DFT results

crystal	symmetry	theory	result
Mo₃N₂	R3̄m, rhombohedral	r2SCAN	number of 4d electrons per molybdenum atom in filled states 4.7; EF-referenced center of mass of the occupied Mo 4d partial DOS -3.30 eV; number of 2p electrons per nitrogen atom in filled states 4.0; EF-referenced center of mass of the occupied N 2p partial DOS -5.98 eV
SrAgZn2Ge	Imm2	r2SCAN	interband contribution to ε2 at 0.5 eV 21; interband contribution to ε2 at 0.75 eV 19; interband contribution to ε2 at 1 eV 11; interband contribution to ε2 at 1.25 eV 14; interband contribution to ε2 at 1.5 eV 16; interband contribution to ε2 at 2 eV 17
Y₃Zn₄Si₂	C2/m, monoclinic	r2SCAN	mean Y Bader volume 16.0 Å³; mean Zn Bader volume 19.3 Å³; mean Si Bader volume 25.5 Å³
chromium nitride	I4₁md, tetragonal	r2SCAN	ρ × λ (worst axis) 80.4 ×10⁻¹⁶ Ω m²